First-principles data

When an Na atom dissolved interstitially in amorphous Ni55W45 (relaxed from the largest voids, mean over sites) is calculated with DFT (r2SCAN) (remark: a learned potential made the glass), the Bader charge of Na (at rest) is 0.73 e, the Bader volume of Na (at rest) is 6.4 Å³, the magnetic moment of Na (at rest) is 0 μB and the distance from Na to its nearest atom (at rest) is 2.48 Å.